r2SCAN+rVV10 predicts that the reaction O-SnMe(NMe2)2* + H2O → O-SnMe(NMe2)(OH)* + HNMe2 (co-reactant's ligand exchange; following O-H* + SnMe(NMe2)3 → O-SnMe(NMe2)2* + HNMe2; the grafted Sn is bonded to one O and one OH of the surface) on hexagonal wurtzite ZnO(0001) surface hydroxylated with 5.6 bridge-bonded OH per nm² (periodic surface cell, 1.08 nm²) (remark: the polar slab has an unscreened field; the reference surface relaxed to a lower form; the surface rearranged as it relaxed) has a length of the new Sn-O bond in the product of 2.12 Å and a length of the new H-O bond in the product of 0.98 Å.